First-principles data

crystal, space group, system, functional, "r²SCAN intraband plasma frequency with spin-orbit coupling correction, if any [eV]"
LuScSbTe, #51, spin-orbit: if heavy, "the bands' velocities (r2SCAN, with PBEsol's spin-orbit correction)", 3.15
Ta2WMo3 intermetallic, #38, -, "the bands' velocities (r2SCAN, with PBEsol's spin-orbit correction)", 6.33
K2AgAu2, Immm, spin-orbit: if heavy, "the bands' velocities (r2SCAN, with PBEsol's spin-orbit correction)", 4.37
Ta3Ru2 intermetallic, #83, spin-orbit: if heavy, "the bands' velocities (r2SCAN, with PBEsol's spin-orbit correction)", 3.53
CsY4BiTe4, R3m, spin-orbit: if heavy, "the bands' velocities (r2SCAN, with PBEsol's spin-orbit correction)", 2.89
Ta5Ru3, R-3m, spin-orbit: if heavy, "the bands' velocities (r2SCAN, with PBEsol's spin-orbit correction)", 3.76
Sc5AsTe5, #12, -, "the bands' velocities (r2SCAN, with PBEsol's spin-orbit correction)", 2.97
MnP-type tungsten phosphide, #62, -, "the bands' velocities (r2SCAN, with PBEsol's spin-orbit correction)", 3.55
indium telluride In3Te4, #166, spin-orbit: if heavy, "the bands' velocities (r2SCAN, with PBEsol's spin-orbit correction)", 3.06
Ta2Mo4C3N3, #189, spin-orbit: if heavy, "the bands' velocities (r2SCAN, with PBEsol's spin-orbit correction)", 2.92
Ta2N, P-31m, spin-orbit: if heavy, "the bands' velocities (r2SCAN, with PBEsol's spin-orbit correction)", 3.88
HfTiMoC3, R-3m, spin-orbit: if heavy, "the bands' velocities (r2SCAN, with PBEsol's spin-orbit correction)", 1.60
Sc2HfB4N, #166, spin-orbit: if heavy, "the bands' velocities (r2SCAN, with PBEsol's spin-orbit correction)", 3.97
OsO3, Pm-3m, spin-orbit: if heavy, "the bands' velocities (r2SCAN, with PBEsol's spin-orbit correction)", 6.05
WPt2, Immm, spin-orbit: if heavy, "the bands' velocities (r2SCAN, with PBEsol's spin-orbit correction)", 5.71
TaWCN, #25, spin-orbit: if heavy, "the bands' velocities (r2SCAN, with PBEsol's spin-orbit correction)", 1.82
OsIrAl2 intermetallic, #225, spin-orbit: if heavy, "the bands' velocities (r2SCAN, with PBEsol's spin-orbit correction)", 6.30
NaSc2Te4, P2/m, spin-orbit: if heavy, "the bands' velocities (r2SCAN, with PBEsol's spin-orbit correction)", 2.19
Zr2CI2, #166, -, "the bands' velocities (r2SCAN, with PBEsol's spin-orbit correction)", 1.68
lithium platinum germanide Li3Pt4Ge, #229, spin-orbit: if heavy, "the bands' velocities (r2SCAN, with PBEsol's spin-orbit correction)", 4.96
bismuth zirconium telluride BiZr3Te2, #189, spin-orbit: if heavy, "the bands' velocities (r2SCAN, with PBEsol's spin-orbit correction)", 2.66
actinium magnesium silicide AcMg2Si2, #123, spin-orbit: if heavy, "the bands' velocities (r2SCAN, with PBEsol's spin-orbit correction)", 3.89
Sc3Pd2Au4 intermetallic, #139, spin-orbit: if heavy, "the bands' velocities (r2SCAN, with PBEsol's spin-orbit correction)", 4.07
palladium telluride Pd8Te, #139, -, "the bands' velocities (r2SCAN, with PBEsol's spin-orbit correction)", 4.16
Ti2PTe2, #166, spin-orbit: if heavy, "the bands' velocities (r2SCAN, with PBEsol's spin-orbit correction)", 3.01
hafnium niobium arsenide HfNbAs, #62, spin-orbit: if heavy, "the bands' velocities (r2SCAN, with PBEsol's spin-orbit correction)", 2.99
lutetium hafnium nitride Lu3HfN4, #65, spin-orbit: if heavy, "the bands' velocities (r2SCAN, with PBEsol's spin-orbit correction)", 5.19
calcium iridium silicide CaIrSi, #129, spin-orbit: if heavy, "the bands' velocities (r2SCAN, with PBEsol's spin-orbit correction)", 3.64
lutetium bismuth telluride Lu4Bi3Te, #221, spin-orbit: if heavy, "the bands' velocities (r2SCAN, with PBEsol's spin-orbit correction)", 3.48
rubidium zinc antimonide RbZn2Sb2, #139, spin-orbit: if heavy, "the bands' velocities (r2SCAN, with PBEsol's spin-orbit correction)", 3.90
Sc5Sb4Se, #87, spin-orbit: if heavy, "the bands' velocities (r2SCAN, with PBEsol's spin-orbit correction)", 3.14
Pt2Te3, R-3m, spin-orbit: if heavy, "the bands' velocities (r2SCAN, with PBEsol's spin-orbit correction)", 2.91